Simulation summary

## Sc₆PtCl₁₀ in C2/m
r²SCAN+rVV10 results
density: 3.49 g/cm³
energy above competing phases: 54 meV/atom
cohesive energy: 4.74 eV/atom
states at Fermi level: 0.20 per eV per atom

## BeOs₅W₂B₂ in P4/mbm
r2SCAN meta-GGA results
reflectance at 58.4 nm by TDDFT: 40.7 %
reflectance at 30.4 nm by TDDFT: 0.96 %
depth of absorption at 58.4 nm by TDDFT: 4.4 nm
depth of absorption at 30.4 nm by TDDFT: 19.0 nm

## Ca₂C in P4/mmm
r2SCAN meta-GGA results
formation energy: -0.07 eV/atom

## SnMgAc₂O₆ in R3̄
DD-r²SCANH with spin-orbit coupling results
excess of the least direct gap over the band gap by DD-r2SCANH: 0.12 eV

## Cd₇Rh₄Ti₅ in P4/mmm
r2SCAN meta-GGA results
remark: the magnetic order is undecided
magnetic moment: 0.00 μB/atom

## TlAs in R3̄m
anisotropic Eliashberg theory in PBEsol results
superconducting temperature by anisotropic Eliashberg theory: 3.5 K

## Pd₃NaSb₂ in P6mm
r2SCAN meta-GGA results
formation energy: -0.40 eV/atom

## LuBN in Cmcm, wavelength: 633, thickness: 10
DFT (PBE) results
yellowness b*: -8
chroma C*: 10
share of sunlight that a flat surface absorbs: 56 %
share of daylight that a film 10 nm thick passes: 67 %
width of the hyperbolic range of photon energy: 0.42 eV

## Mn₂NiCuO₆ in R3
r²SCAN+U results
magnetic moment: 0.30 μB/atom

## sodium trifluorostannate in P6₃mc
DFT (PBEsol) results
volume: 18.2 Å³/atom

## La2NI2Cl in Ibam
r2SCAN meta-GGA results
magnetic moment: 0.00 μB/atom

## lithium tetrafluoroaluminate in Cmc2₁
r2SCAN meta-GGA results
remark: without LO-TO splitting
highest zone-center phonon: 708 cm-1

## Zn3F7 in Pmmm
r²SCAN+rVV10 results
density: 4.18 g/cm³
energy above competing phases: 90 meV/atom
cohesive energy: 3.40 eV/atom
states at Fermi level: 0.30 per eV per atom

## Ti₃ZrH₄ in Pmmm
DFT (PBEsol) results
volume: 10.4 Å³/atom

## FeMgCaH₆ in F4̄3m
PBE, for one domain at 0 K results
size of the longitudinal piezoelectric coefficient d along c: 0.0 pC/N

## bismuth(III) selenide in Immm
r²SCAN+rVV10 results
magnetic moment: 0.00 μB/atom

## scandium trifluoride in Pnma
HSE06 hybrid DFT results
calculated least direct gap: 8.38 eV

## Ru₅B₇ in P6̄m2
r2SCAN meta-GGA results
calculated band gap: 0.00 eV

## CsSnCl3 in R3c
r²SCAN+rVV10 results
density-of-states mass of the electrons: 2.96 mₑ
electron mass in the lightest direction: 0.95 mₑ
electron mass in the heaviest direction: 1.32 mₑ
electrons' distance to the next band at their edge: 0.15 eV
density-of-states mass of the holes: 0.81 mₑ
hole mass in the lightest direction: 0.78 mₑ

## tetragonal magnesium orthotitanate, temperature: 300
Boltzmann equation in r²SCAN results
mean lattice thermal conductivity in r2SCAN at 300 K: 12.4 W/(m K)
lattice thermal conductivity in its worst direction at 300 K by the Boltzmann equation in r2SCAN: 12.14 W/(m K)
ratio of the best direction's lattice thermal conductivity to the worst's at 300 K by the Boltzmann equation in r2SCAN: 1.06
mean width of the phonons, as a share of their frequency, at 300 K by the Boltzmann equation in r2SCAN: 1.7 %
share of the lattice thermal conductivity that is tunnelling between modes at 300 K by the Boltzmann equation in r2SCAN: 7 %

## CsTaWO6 in Ima2, no spin
r2SCAN meta-GGA results
density: 7.00 g/cm³
cohesive energy: 6.47 eV/atom

## bromine nitrate in P2₁/m
r²SCAN+D4 results
magnetic moment: 0.00 μB/atom

## Mg₂AgKF₆ in P4/mmm
r²SCAN with independent particles and HSE06's gap, where absorption reaches 1 per μm results
remark: by direct transitions alone, 0.84 eV above the indirect gap
photon energy at which absorption reaches 1 per μm: 6.14 eV

## Be4PbAs3 in P4/mmm
DFT (PBEsol) results
phonon-limited resistivity at 300 K along the best direction: 54.80 μΩ cm
ratio of the highest to the lowest resistivity by direction: 2.28
phonon-limited resistivity at 77 K by Ziman's formula: 15.30 μΩ cm
rise of the phonon-limited resistivity with temperature at 300 K: 0.35 % per K
Drude lifetime of the electrons at 300 K: 5.3 fs
plasma energy in PBEsol: 3.69 eV